Computed values

With DFT-PBEsol, we obtain for WTaC (space group P3m1, No. 156) a heat of formation of -0.4 eV/atom. With MACE-MPA-0 (machine-learned potential), we obtain for Au2NaLa3O6 (space group C2/m, No. 12) a heat of formation of -2.5 eV/atom. With DFT-PBEsol, we obtain for Ga3P2Sb (space group P3m1, No. 156) a heat of formation of -0.2 eV/atom. Calculations on TaZrHf2Se8 (space group P2/m, No. 10) with DFT-r2SCAN (remark: doubtful: it includes the strain energy of another functional's geometry) yield a heat of formation of -1.4 eV/atom.